{"compound": "Cu4InSc", "space_group": "No. 216", "system": "r2SCAN structure", "method": "PBEsol + Boltzmann transport with a constant mean free path", "remark": "the same calculation in r2SCAN missed its lab check; the mean Hall coefficient's sign depends on the scattering that is assumed", "ordinary Hall coefficient R_0 in the weak-field limit at 295 K (negative for electron-like carriers) [×10⁻¹⁰ m³/C]": 15.1}
{"compound": "monoclinic HfO2(001) between Ti3AlC(001) electrodes", "system": "interstitial N (0.4 Å outside the electrode's outer plane; nearest its centre are N at 0.0 Å, Al at 2.0 Å and Al at 2.0 Å) in a stack", "method": "PBEsol on r2SCAN geometries", "remark": "atoms' shifts narrowly missed their lab check; one small model of the interface; the stack's own moments are left out", "defect-induced Al 2p core-level binding energy shift (initial-state approximation, mean of 2 atoms at 2.0 Å from the defect centre) [eV]": 0.23, "initial-state Ti 2p BE with the defect minus that without it, for one atom 2.1 Å from the defect center [eV]": 0.05, "initial-state Ti 2p BE with the defect minus that without it, for one atom 2.2 Å from the defect center [eV]": 0.02, "initial-state Ti 2p BE with the defect minus that without it, for one atom 2.3 Å from the defect center [eV]": 0.03, "initial-state Hf 4f BE with the defect minus that without it, for one atom 2.8 Å from the defect center [eV]": 0.13, "initial-state contribution to the defect-induced O 1s binding-energy shift ΔE_B of an individual atom 2.9 Å from the defect center (algebraically lower of 2 distinct shifts at that distance) [eV]": -0.17}
{"compound": "single Ti atom on free-standing monolayer 1H-WSe2 with a single W vacancy", "method": "rev-vdW-DF2 on r2SCAN+rVV10 geometries", "remark": "the same calculation in r2SCAN+rVV10 missed its lab check", "binding energy at the most stable site, relative to the free atom (positive = bound) [eV]": 11.25, "energy at the global minimum site vs. adatom on the pristine sheet [eV]": -9.50}
{"compound": "bare Ru(0001) versus amorphous Si3N4 with 4.3 NH2 and 4.3 NH per nm²", "system": "initial uptake of (diisopropylamino)silane after the inhibitor (dimethylamino)trimethylsilane (100 Pa; a layer with a one-molecule gap in each cell wherever it stays), precursor at 10 Pa", "method": "transition-state theory on optB88-vdW//r2SCAN+rVV10 (no better than guessing on published processes)", "remark": "r2SCAN+rVV10 missed its lab check on sticking probabilities; first steps on ideal surfaces, not a film's selectivity; one patch of a glass that a learned potential made; the slab has a lower form; this approach missed its lab check on selectivity; uptake on Ru(0001) may be too high; uptake on Si3N4 may be too low", "orders of magnitude by which uptake on Ru(0001) is faster than on Si3N4 at 150 °C": 11.4, "orders of magnitude by which uptake on Ru(0001) is faster than on Si3N4 at 250 °C": 10.4, "orders of magnitude by which uptake on Ru(0001) is faster than on Si3N4 at 350 °C": 9.8}